First-principles data

compound & symmetry & case & method & remark & result & experiment \\
\hline
(1 0 1)-oriented Fe$_9$Ga surface & No. 83 & - & r2SCAN & - & surface energy 2.40 J/m² & - \\
(1 0 2)-oriented MgNi$_2$Si$_2$ surface & No. 139 & NM calculation & r2SCAN & - & surface energy 1.37 J/m² & - \\
(1 0 0)-oriented Li$_4$Ta$_3$Mo$_4$Re$_3$N$_{16}$ surface & No. 38 & - & PBEsol & may be polar & surface energy 2.25 J/m² & - \\
(0 1 0)-oriented MoNiPd surface & No. 59 & NM calculation & r2SCAN & - & surface energy 2.40 J/m² & - \\
AgBiTe$_2$ (silver bismuth telluride) & No. 166 & - & r2SCAN+rVV10 & - & calculated band gap 0.00 eV & AgBiTe2 (rocksalt (B1), Fm-3m): band gap = 0.3 eV \\
LuHf2Pt3Sn2Bi & Cmc21 & - & r2SCAN & - & density 13.51 g/cm³; energy above competing phases 246 meV/atom; cohesive energy 5.61 eV/atom; states at Fermi level 0.12 per eV per atom & - \\
orthorhombic sodium tantalate & No. 62 & ion: H, by: interstitial, directions: 3 & a learned potential (on structures that it relaxed and DFT didn't) & - & migration barrier for interstitial H in all three directions, by a learned potential 0.80 eV & - \\
NaH$_2$S$_3$ & No. 1 & - & r2SCAN+rVV10 & - & volume 18.2 Å³ per atom & - \\
KMo$_2$O$_4$F$_5$ & No. 5 & - & HSE06+D3 & - & net moment 0.00 μB per atom & - \\
(0 1 0)-oriented BeAl$_2$SiO$_6$ surface & No. 53 & - & r2SCAN & - & surface energy 1.62 J/m² & - \\
La$_4$O$_4$(O$_2$)$_3$ & No. 12 & - & r2SCAN & - & density 5.52 g/cm³; energy above competing phases 88 meV/atom; cohesive energy 5.76 eV/atom & - \\
Cs$_4$Zn$_3$As$_2$S$_2$ & No. 12 & - & HSE06+D3 & - & energy of formation -0.86 eV per atom & - \\